DFT results

Within vdW-DF-cx, tetragonal TiNbN₂ (P4/mmm) is found to have a volume of 10.2 Å3/atom.
Within r²SCAN+D3(BJ), trigonal TiMo₃Se₇Te (P3m1) is found to have a DOS near E_F (about ±0.4 eV) of 0.186 states/eV per atom.
monoclinic K₂Ga₂As₃ (P2₁/c) was studied in DD-PBE0, where its computed band gap equals 1.71 eV.
Mo3VSe8 (Pmm2) was studied in r²SCAN+rVV10, where its DOS near E_F (about ±0.4 eV) equals 0.326 states/eV per atom, its G_Hill equals 32.63 GPa, its E_VRH equals 80.29 GPa and its Poisson's ratio (Voigt–Reuss–Hill average) equals 0.231.
Within r²SCAN, orthorhombic Cu₃In₂Sn (Amm2) is found to have a ΔE_f of 0.16 eV/atom.
In the lab, V2O5 (Pmmn) shows a refractive index of 2.42. Within r²SCAN, α-V2O5 (Pmmn) is found to have a photon energy at which the absorption coefficient reaches 10 μm⁻¹ of 2.761 eV, a reflectance at 589 nm of 19.85 %, a refractive index at 589 nm of 2.607, an extinction coefficient k at 589 nm of 0.000, a refractive index at 193 nm of 2.176 and an extinction coefficient k at 193 nm of 1.270.
C22H17N (C2) (at 1 GPa) was studied in HSE06+D3, where its cell parameter a equals 10.82 Å, its length of lattice vector b equals 11.43 Å, its lattice constant c equals 5.785 Å, its ρ equals 1.373 g cm⁻³, its mean NN distance equals 1.126 Å and its shortest center-to-vertex distance in the H coordination polyhedron equals 1.078 Å.
Within r²SCAN+rVV10, monoclinic MoSn₂S₄Se₂ (C2/m) is found to have a DOS near E_F (about ±0.2 eV) of 0.550 states/eV per atom.